DFT results

[DFT-r2SCAN] CaSn [Cmcm]: average Bader charge of Ca = 1.36 e, average Bader charge of Sn = -1.36 e
[r2SCAN+U] ClCuNbO3 [P-1]: average Bader charge of Cu = 1.22 e, average Bader charge of Nb = 2.79 e, average Bader charge of O = -1.13 e, average Bader charge of Cl = -0.61 e
[r2SCAN+rVV10] As2La6S3Sb [C2/m]: average Bader charge of La = 1.62 e, average Bader charge of Sb = -1.63 e, average Bader charge of As = -1.77 e, average Bader charge of S = -1.51 e
[r2SCAN+U] CaO8Ti4 [P-1]: average Bader charge of Ca = 1.66 e, average Bader charge of Ti = 2.18 e, average Bader charge of O = -1.30 e
[DFT-r2SCAN] Ni4PdSe8 [C2/m]: average Bader charge of Ni = 0.50 e, average Bader charge of Pd = 0.22 e, average Bader charge of Se = -0.28 e
[DFT-r2SCAN] MgO6SeZn2 [C2/c]: average Bader charge of Mg = 1.76 e, average Bader charge of Zn = 1.37 e, average Bader charge of Se = 2.91 e, average Bader charge of O = -1.23 e
[DFT-r2SCAN] CaCd2F6 [P42/mnm]: average Bader charge of Ca = 1.69 e, average Bader charge of Cd = 1.52 e, average Bader charge of F = -0.79 e
[DFT-r2SCAN] GeNi2P [Pbcm]: average Bader charge of Ni = 0.03 e, average Bader charge of Ge = 0.22 e, average Bader charge of P = -0.28 e
[r2SCAN+rVV10] NbPo4Rb3 [I-43m]: average Bader charge of Rb = 0.77 e, average Bader charge of Nb = 1.24 e, average Bader charge of Po = -0.89 e
[DFT-r2SCAN] BaMg2Pt3 [P6/mmm]: average Bader charge of Ba = 1.25 e, average Bader charge of Mg = 1.56 e, average Bader charge of Pt = -1.45 e
[r2SCAN+U] FeK2O8P2 [P-3]: average Bader charge of K = 0.88 e, average Bader charge of Fe = 2.10 e, average Bader charge of P = 3.87 e, average Bader charge of O = -1.45 e
[r2SCAN+rVV10] RbPb2Br5 [I4/mcm]: average Bader charge of Rb = 0.85 e, average Bader charge of Pb = 1.20 e, average Bader charge of Br = -0.65 e
[DFT-r2SCAN] BaF6Tc [R-3]: average Bader charge of Ba = 1.79 e, average Bader charge of Tc = 2.41 e, average Bader charge of F = -0.70 e
[DFT-r2SCAN] MnZn3Zr2 [R-3m]: average Bader charge of Zr = 1.11 e, average Bader charge of Mn = -0.29 e, average Bader charge of Zn = -0.65 e
[DFT-r2SCAN] AuPdZr2 [P4/mmm]: average Bader charge of Zr = 1.35 e, average Bader charge of Pd = -1.16 e, average Bader charge of Au = -1.53 e
[DFT-r2SCAN] Ga2HfRu3 [P-3m1]: average Bader charge of Hf = 1.65 e, average Bader charge of Ru = -0.78 e, average Bader charge of Ga = 0.34 e
[DFT-r2SCAN] Ag4CuSe8Te3 [C2/m]: average Bader charge of Ag = 0.36 e, average Bader charge of Cu = 0.54 e, average Bader charge of Te = 0.60 e, average Bader charge of Se = -0.47 e
[r2SCAN+rVV10] Bi2SnSr [P4/mmm]: average Bader charge of Sr = 1.33 e, average Bader charge of Sn = -0.24 e, average Bader charge of Bi = -0.54 e
[r2SCAN+U] CuMgAuO4 [Imma]: average Bader charge of Cu = 1.29 e, average Bader charge of Mg = 1.76 e, average Bader charge of Au = 1.21 e, average Bader charge of O = -1.06 e
[DFT-r2SCAN] perovskite-type BNdRh3: average Bader charge of Nd = 1.58 e, average Bader charge of Rh = -0.49 e, average Bader charge of B = -0.11 e
[DFT-r2SCAN] In3IrPtTi3 [P-6]: average Bader charge of Ti = 1.39 e, average Bader charge of Ir = -1.83 e, average Bader charge of Pt = -1.66 e, average Bader charge of In = -0.23 e
[r2SCAN+rVV10] Ag2CuSnSe3S [Cm]: average Bader charge of Ag = 0.36 e, average Bader charge of Cu = 0.51 e, average Bader charge of Sn = 1.31 e, average Bader charge of Se = -0.59 e, average Bader charge of S = -0.78 e
[r2SCAN+rVV10] BaLa4S5 [C2/m]: average Bader charge of Ba = 1.27 e, average Bader charge of La = 1.62 e, average Bader charge of S = -1.55 e
[r2SCAN+rVV10] C8H4CaO4 [P21/c]: average Bader charge of Ca = 1.66 e, average Bader charge of H = 0.06 e, average Bader charge of C = 0.42 e, average Bader charge of O = -1.31 e
[r2SCAN+rVV10] CsCuS2SeZr [Cmcm]: average Bader charge of Cs = 0.81 e, average Bader charge of Cu = 0.40 e, average Bader charge of Zr = 2.13 e, average Bader charge of Se = -1.01 e, average Bader charge of S = -1.16 e
[DFT-r2SCAN] NiPTa [Pnma]: average Bader charge of Ta = 1.29 e, average Bader charge of Ni = -0.13 e, average Bader charge of P = -1.16 e
[DFT-r2SCAN] Ti2NiIrCu2Ga2 [P-4m2]: average Bader charge of Ti = 1.43 e, average Bader charge of Ni = -0.86 e, average Bader charge of Ir = -1.63 e, average Bader charge of Cu = -0.31 e, average Bader charge of Ga = 0.13 e
[DFT-r2SCAN] Ru2GaB [Cmcm]: average Bader charge of Ru = -0.21 e, average Bader charge of Ga = 0.55 e, average Bader charge of B = -0.12 e
[r2SCAN+U] Fe3MgNi2O24P6Sb [P1]: average Bader charge of Mg = 1.78 e, average Bader charge of Ni = 1.46 e, average Bader charge of Fe = 1.73 e, average Bader charge of Sb = 3.24 e, average Bader charge of P = 3.89 e, average Bader charge of O = -1.52 e
[r2SCAN+rVV10] HISeTl2 [P21/m]: average Bader charge of Tl = 0.56 e, average Bader charge of H = -0.10 e, average Bader charge of Se = -0.43 e, average Bader charge of I = -0.59 e
[r2SCAN+rVV10] Cs2PdSe4W [Fddd]: average Bader charge of Cs = 0.81 e, average Bader charge of Pd = -0.08 e, average Bader charge of W = 1.37 e, average Bader charge of Se = -0.73 e
[DFT-r2SCAN] Ga2RhZr2 [P4/mbm]: average Bader charge of Zr = 1.47 e, average Bader charge of Rh = -1.22 e, average Bader charge of Ga = -0.86 e